Simulation summary

* PdAuIn2 (P4/mmm), (110) surface, 9.4 Å film: DFT (r2SCAN) surface energy per unit area 0.6 J m⁻²
* MgHg4Se5 (I-4m2), (100) surface, 6.5 Å film: BEEF-vdW (remark: doubtful: it includes the strain energy of another functional's geometry) surface energy per unit area 0.3 J m⁻²